Calculated properties

Q: What does HSE06 on r2SCAN geometries give for an O atom (neighbours Ga at 1.85 Å (which has 4 O), Ga at 1.89 Å (4 O), Ga at 1.89 Å (3 O); 3.06 Å from the defect) at an O vacancy holding one H (charge 0; as H on metal; the missing O was bonded to 3 Ga; nearest metals Ga at 1.6 Å, Ga at 2.1 Å, Ga at 2.1 Å, Zn at 3.4 Å and Ga at 3.5 Å) in Ga-Zn-O in the amorphous phase (Ga:Zn at. ratio 2:1) (remark: not checked against measurements; a learned potential made the glass; this form is never the stable one in HSE06)?
A: The ¹⁷O a_iso is -73.1 MHz, the principal ¹⁷O hyperfine coupling constant of smallest magnitude is -64.3 MHz, the intermediate-magnitude ¹⁷O A-tensor principal component is -64.7 MHz and the principal value of A(¹⁷O) with the largest magnitude is -90.2 MHz.

Task: estimate the optB88-vdW//r2SCAN+rVV10 result for hexamethyldisilazane adsorbed on clean (110) surface of molybdenum (1.12 nm² cell) (remark: not checked against measurements).
Answer: adsorption energy for molecular (undissociated) adsorption, negative if favourable -0.92 eV

Q: What does transition-state theory on HSE06-D3(BJ)//r2SCAN+rVV10 give for the reaction C6H6N* + H* → aniline at a full inhibitor layer of aniline (bound by aniline + OH* → C6H6N* + H2O; 4.2 per nm²) on Cu2O(100) slab with 5.6 bridge-bonded OH per nm² (native Cu oxide model) (1.43 nm² cell) (remark: r2SCAN+rVV10 missed its lab check on layers' densities and losses; a higher saddle may lie on the way; the loss may only thin the layer)?
A: The log10 of net reaction events per site per second at 150 °C, disregarding competing reactions is -29.0, the log10 of net reaction events per site per second at 250 °C, disregarding competing reactions is -19.9, the log10 of net reaction events per site per second at 350 °C, disregarding competing reactions is -13.8 and the log10 of net reaction events per site per second at 450 °C, disregarding competing reactions is -9.3.

Q: What does ωB97M-V//ωB97X-D3(BJ) give for the gas-phase dissociation SiH3(nBu)⁺ → SiH2(nBu) + H⁺ (remark: not checked against measurements)?
A: The D(0 K) is 7.92 eV.